Computed values

compound & space group & case & method & remark & result \\
\hline
C & Fd-3m & Se on C's site, net spin 1 μB at charge +1 and 0 μB at charge 0 & HISS & such values missed their lab check & E$_{rel}$ (q = +1, from the q = 0 geometry) 0.46 eV; Huang–Rhys S of the final charge state +1 after a vertical transition at the geometry of charge state 0 9.1; energy of the effective phonon mode at charge +1, 1D configuration coordinate for the +1/0 transition 50 meV; E$_{rel}$ (q = 0, from the q = +1 geometry) 0.46 eV; Huang–Rhys S of the final charge state 0 after a vertical transition at the geometry of charge state +1 8.4; energy of the effective phonon mode at charge 0, 1D configuration coordinate for the +1/0 transition 54 meV \\
aqueous GaCl$_{2}$(H$_{2}$O)-NHGa(OH)$_{2}$(H$_{2}$O) + HF$_{2}$⁻ reaction (Ga–N cleavage, GaN cluster model) & - & 3 further explicit waters, etchant at 1 mol/L, a path on which the metal first binds the new group & ωB97M-V/SMD//B3LYP-D4 & this method missed its lab check; includes the metal's uptake of water; the metal may hold too few waters; forms with a further bridge, which can be much lower, were left out & E$_{elec}$(RC) rel. to isolated reactants -71.3 kJ/mol; electronic energy of the first transition state (Ga-F bond formation) relative to the separated reactants -58.0 kJ/mol; ΔE$_{el}$(INT1, bond intact, new non-aqua ligand on the metal) vs. separated reactants -94.6 kJ/mol; electronic energy of the second transition state relative to the separated reactants (Ga-F forms and 2 H transfers) -70.2 kJ/mol; IM2 electronic energy vs. isolated reactants (non-water ligand added to metal, target bond unbroken) -104.7 kJ/mol; TS3 electronic energy (Ga-N bond breaks, vs. free reactants) -37.9 kJ/mol \\
AlH(CH$_{3}$)$_{2}$_ad on the RhAl(110) facet terminated by both Al and Rh and already bearing Cl adatoms at an areal density of 5.9 nm⁻² & - & 1.01 nm² cell & rev-vdW-DF2 & this method missed its lab check on clean surfaces; a bond is so stretched that an adsorbate may be little more than its pieces; the layer rearranges into a higher form than its reference, and a lower one may exist; it may split as it lands & energy of adsorption (negative = exothermic) -2.21 eV; change in adsorbate binding energy from the clean surface (positive = weakened, negative = strengthened) 0.22 eV \\
initially bare Ge(100), with buckled dimers (p(2×2)), after adsorbing 7.8 Cl per nm² & - & 1.28 nm² cell & rev-vdW-DF2//r²SCAN+rVV10 & a rebuilt layer, which a real surface needn't reach; r2SCAN+rVV10 missed its lab check on level shifts & vacuum-level shift ΔE$_{vac}$ from the unmodified surface, with the slab-interior potential as reference 1.41 eV \\
elementary step HCOOH* → COOH* + H* on O-covered Mo(110) with 6.2 preadsorbed O atoms per nm² & - & 1.12 nm² cell & r²SCAN+rVV10//rev-vdW-DF2 & not checked against measurements & energy of reaction with all species adsorbed separately -0.47 eV \\
Zn/Hf co-substituted AlN in the layered hexagonal phase, kept flat, with cation-site fractions of 8.33% and 8.33%, respectively & - & clamped to the wurtzite phase's (0001) plane at -2% biaxial strain, one quasi-random Al40Zn4Hf4N48 cell & LDA & not checked against measurements & lattice constant a 3.081 Å; lattice constant c 4.595 Å \\
beta-gallium oxide & C2/m & Ti$_{Ga}$–H$_{i}$ complex, charge +1, spin 1/2, on the Ga site with 6 O at a mean 2.00 Å, about C1 symmetry, nucleus: Ga with 4 O at 1.83 to 1.88 Å, 3.46 Å from the atom with the most spin & DD-PBE0 on HSE06 geometries & - & C$_{Q}$(⁶⁹Ga) 17.7 MHz; net spin within the atom's Voronoi cell 0.001 electrons \\
AlN(10-10) with NH$_{2}$ and H coadsorbed on all surface Al and N sites, respectively (one per site) & - & reaction N-H* + SiH2(NEt2)2 → N-SiH2(NEt2)* + HNEt2 (first ligand exchange), 0.93 nm² cell & rev-vdW-DF2//r²SCAN+rVV10 & r2SCAN+rVV10 missed its lab check on barriers; a higher saddle may lie on the way; crowded by its periodic images & activation energy E$_{a}$ measured from the adsorbed state 0.85 eV; energy of the transition state with respect to the infinitely separated reactants 0.17 eV; reverse energy barrier from the product state before desorption 0.85 eV; overall kinetic barrier (largest E$_{later}$ − E$_{earlier}$ over all pairs of states, counting desorption) 0.85 eV \\